First-principles data

Task: estimate the HSE03 result for Ni5Co2Sn (space group I4/mmm) (pressurized to 2.5 GPa).
Answer: calculated band gap 0.0 eV

Q: What does vdW-DF-cx give for B2 LaSb?
A: The calculated band gap is 0.0 eV.
Experiment gives LaSb (NaCl type, Fm-3m) a band gap of 0 eV (a metal, no gap).

Q: What does r2SCAN give for Co3GaAl2In (space group C2/m) (ε_biax = -4.5% in the (001) plane, all other strains zero)?
A: The calculated band gap is 0.0 eV.

Task: estimate the LDA result for MgScAlTe4 (space group I-4) (+1% strain applied along the [110] axis).
Answer: calculated band gap 1.2 eV

Task: estimate the OFR2 result for LaCoSn6 (space group P4/mmm) (pressurized to 1.5 GPa).
Answer: calculated band gap 0.0 eV

Q: What does CAM-B3LYP give for RuO4 (space group C2/c) ((001) biaxial strain, ε = +2%)?
A: The calculated band gap is 6.9 eV.

Q: What does CAM-B3LYP give for Ga2TeSe4 (space group I4/m) (+1% strain applied along the [001] axis)?
A: The calculated band gap is 4.8 eV.

Q: What does r2SCAN give for PtFeP2 (space group P21/m) (in the RuFeP2 lattice)?
A: The calculated band gap is 0.0 eV.

Q: What does DD-PBE0 give for SrPdSb2O6 (space group R3)?
A: The calculated band gap is 1.5 eV.

Q: What does r2SCAN give for WCo5 (space group Cmmm) ((001) biaxial strain, ε = -1.2%)?
A: The calculated band gap is 0.0 eV.

Q: What does HSE06 give for LiVRhTl (space group F-43m)?
A: The calculated band gap is 0.9 eV.

Task: estimate the r²SCAN+rVV10 result for Ti (space group P6/mmm).
Answer: calculated band gap 0.0 eV
Experiment gives Ti (hexagonal) a band gap of 0 eV (a metal, no gap).

Q: What does rev-vdW-DF2 give for Al3TeSe2 (space group C2/m)?
A: The calculated band gap is 1.5 eV.

Q: What does HSE06 give for K2NaLiPbO4 (space group Cm)?
A: The calculated band gap is 2.7 eV.

Q: What does HSE06 give for ordered In0.75Ga0.25Sb (space group I-42m)?
A: The calculated band gap is 0.3 eV.

Task: estimate the r2SCAN result for Ti4Ru2NiAl9 (space group P4mm) (+2% strain applied along the [001] axis).
Answer: calculated band gap 0.0 eV